First-principles data

Within HSE06, defect complex of an oxygen vacancy and an added nitrogen atom near the a-Al2O3/a-InGaZnO4 heterointerface (within non-crystalline InGaZnO4, 2.5 Å from interface no. 2) (remark: one site in one model; one charge is only metastable; the glass itself may hold the carrier; the defect moves or rebonds away from this site; a nearby site is lower; a lower state of another sort isn't counted; includes a wider rearrangement of the stack; an unsure charge correction; this method missed its lab check) is found to have a (+4/+3) charge transition level above the a-InGaZnO4 VBM of 2.93 eV.